DFT results

Compound	Case	Functional	Remark	log10 of the forward rate constant in s⁻¹ at 200 °C	log10 of the forward rate constant in s⁻¹ at 300 °C	log10 of the forward rate constant in s⁻¹ at 400 °C
surface reaction Si3H8_ad → SiH3SiHSiH3_ad + H_ad on Si-terminated Mo3Si(110) in the presence of 5.9 coadsorbed I per nm²	slab area 1.35 × 10⁻¹⁴ cm² per cell	harmonic transition-state theory on rev-vdW-DF2	this method missed its lab check on clean surfaces' barriers; it may split as it lands; the layer rearranges into a higher form than its reference, and a lower one may exist	-0.5	1.3	2.6